Simulation summary

According to DFT (PBEsol), the band of the O-H stretch of hydrogen-bonded OH bonded to Si (the lower in wavenumber of 2 such; one mode per cell) at the reacting site after the step Mg-O-H* + Hf(NMe2)4 → Mg-O-Hf(NMe2)3* + HNMe2 (earlier: MgCp2 binds at O-H and loses Cp as CpH, then H2O replaces the grafted group's Cp with OH, releasing CpH) on SiO2(101) (α-cristobalite, 4.9 single silanols/nm²) (1.6 nm² per periodic cell) (remark: such values missed their lab check in r2SCAN+rVV10; the product may have lower forms) has a harmonic wavenumber of 2419 cm-1.

At the rev-vdW-DF2 level, the band of the Mo-F stretch of F bonded to Mo (the higher in wavenumber of 2 such; one mode per cell) at the reacting site before the step O-H* + O-MoF5* → (O)2MoF4* + HF (earlier: MoF6 binds at O-H and loses F as HF) on hydroxylated α-Al2O3(0001), with 15.3 bridging OH per nm² (1.4 nm² cell) (remark: such values missed their lab check in r2SCAN+rVV10) shows a harmonic wavenumber of 652 cm-1.

According to rev-vdW-DF2, the band of the antisymmetric Hf-O stretch of O bonded to three Hf (the 2nd highest in wavenumber of 3 such; one mode per cell) at the reacting site before the step O-H* + (O)2HfCl2* → (O)3HfCl* + HCl (earlier: HfCl4 binds at O-H and loses Cl as HCl, then the grafted group loses Cl as HCl to another O-H; one surface proton had also moved) on OH-terminated monoclinic HfO2(001) (7.6 bridging OH nm⁻²) (1.1 nm² per periodic cell) (remark: such values missed their lab check in r2SCAN+rVV10) has a harmonic wavenumber of 629 cm-1.

At the DFT (PBEsol) level, the band of the antisymmetric Si-C stretch of CH3 bonded to Si (mixed with the rock of CH3 bonded to Si; 2 modes per cell) at the reacting site after the step O-H* + SiMe3(NMe2) → O-SiMe3* + HNMe2 on Si(111) with each topmost Si atom capped by a single OH group (1.2 nm² per periodic cell) (remark: an idealized termination; the product may have lower forms) shows a harmonic wavenumber (intensity-weighted mean) of 670 cm-1.

At the r2SCAN meta-GGA level, F at an interstitial site next to a substitutional N impurity in diamond-cubic Ge (space group #227) (at the measured lattice, charge 0, C1 but nearly Cs symmetry, local vibrational mode: the 3rd highest of 4) (remark: the structure may be metastable in r2SCAN) shows a harmonic wavenumber of 546 cm-1, a harmonic wavenumber (64-site cell, one k-point) of 551 cm-1 and a harmonic wavenumber (¹⁵N in place of ¹⁴N at the defect's N) of 530 cm-1.

At the r2SCAN+rVV10 level, the band of the bend of OH bonded to Ga and In (mixed with the bend of OH bonded to two Zn; the 3rd highest in wavenumber of 3 such; 2 modes per cell) at the reacting site before the step O-H* + O-SiH2(NEt2)* → (O)2SiH2* + HNEt2 (earlier: SiH2(NEt2)2 binds at O-H and loses NEt2 as HNEt2) on amorphous InGaZnO4 with 6.9 OH per nm² (1.2 nm² cell) (remark: such values missed their lab check in r2SCAN+rVV10; one small patch, and a learned potential made the glass) shows a harmonic wavenumber (intensity-weighted mean) of 759 cm-1.

At the rev-vdW-DF2 level, the band of the scissor of NH2 bonded to Si (4 modes per cell) at the reacting site before the step Ru(chd)(CO)3 → Ru(chd)(CO)2* + CO (chd = 1,3-cyclohexadiene) on β-Si3N4(0001) surface terminated with 6.0 NH2 and 6.0 NH per nm² (1.5 nm² per periodic cell) (remark: such values missed their lab check in r2SCAN+rVV10) shows a harmonic wavenumber (intensity-weighted mean) of 1482 cm-1.